Computed values

1. CeAuOS in Cmme, +3.6% shear strain between [010] and [001]: PET-OMat-S (machine-learned potential) energy relative to the unstrained structure 0.930 meV/atom, shear stress 0.465 GPa
2. wolframite-type indium vanadate, ε_biax = +2% in the (100) plane: CHGNet 0.3.0 (machine-learned potential) energy relative to the unstrained structure 4.548 meV/atom, average in-plane stress (σxx + σyy)/2 (tensile > 0) 3.031 GPa
3. Nb5Ag in Cmmm, +1.6% uniaxial strain along [001], other dimensions held: SevenNet-l3i5 (machine-learned potential) energy relative to the unstrained structure 2.793 meV/atom, uniaxial stress (tension positive) 3.036 GPa
4. Co₅Ga₄Al in P4/mmm, no. 123, uniaxially strained by +1.5% along [110], zero transverse strain: DFT-HSE06 energy relative to the unstrained structure 2.778 meV/atom, uniaxial stress (tension positive) 5.097 GPa
5. Ga₃In₃P₂Sb₄ in Cm, no. 8, ε_biax = -1.5% in the (001) plane: PET-OMat-S (machine-learned potential) energy relative to the unstrained structure 4.368 meV/atom, average in-plane stress (σxx + σyy)/2 (tensile > 0) -1.568 GPa
6. H₃GaNF₃ in Aem2, no. 39, under biaxial strain of +2.25% in the (010) plane, other dimensions fixed: PET-OMat-S+D3(BJ) (machine-learned potential) energy relative to the unstrained structure 3.173 meV/atom, average in-plane stress (σxx + σyy)/2 (tensile > 0) 2.330 GPa
7. Mg₂Ge₂P₃As in Pm, no. 6, -3% uniaxial deformation along [001]: DFT-PBEsol energy relative to the unstrained structure 3.521 meV/atom, uniaxial stress (tension positive) -1.529 GPa
8. Sc₂GaF₉ in P3̄m1, no. 164, -1.2% uniaxial deformation along [0001]: PET-MAD-S 1.6+D3(BJ) (machine-learned potential) energy relative to the unstrained structure 0.434 meV/atom, uniaxial stress (tension positive) -0.738 GPa
9. In₄Al₂Sb₃As₃ in P4̄m2, no. 115, ε_biax = -2.4% in the (001) plane: DFT-PBEsol energy relative to the unstrained structure 8.157 meV/atom, average in-plane stress (σxx + σyy)/2 (tensile > 0) -1.892 GPa
10. Mg₃Hg₂Se₅ in I4̄m2, no. 119, ε_biax = -0.75% in the (001) plane: MACE-MPA-0 (machine-learned potential) energy relative to the unstrained structure 0.407 meV/atom, average in-plane stress (σxx + σyy)/2 (tensile > 0) -0.305 GPa
11. Hf₄Ru₃Co in Pmmm, no. 47, ε_biax = +0.5% in the (001) plane: PET-OMat-S (machine-learned potential) energy relative to the unstrained structure 0.805 meV/atom, average in-plane stress (σxx + σyy)/2 (tensile > 0) 1.523 GPa
12. CsLaSn₂O₆ in P4/mmm, no. 123, -1.5% uniaxial deformation along [001]: DFT-PBEsol energy relative to the unstrained structure 2.738 meV/atom, uniaxial stress (tension positive) -4.076 GPa
13. Al2InGa5As7Sb in Pm, -1% uniaxial strain along [001]: DFT-r2SCAN energy relative to the unstrained structure 0.940 meV/atom, uniaxial stress (tension positive) -1.213 GPa
14. NbTa₅Mo₆ in Immm, no. 71, shear strain of +1.8% between the [001] and [010] directions: SevenNet-0 (machine-learned potential) energy relative to the unstrained structure 0.656 meV/atom, shear stress 0.693 GPa
15. rock-salt YN in Fm-3m, +2.25% shear strain between [001] and [110]: DFT-PBEsol energy relative to the unstrained structure 2.864 meV/atom, shear stress 2.839 GPa
16. Mg₆RhPt₅ in Cmmm, no. 65, -3% uniaxial deformation along [010]: PET-MAD-S 1.6 (machine-learned potential) energy relative to the unstrained structure 3.019 meV/atom, uniaxial stress (tension positive) -2.351 GPa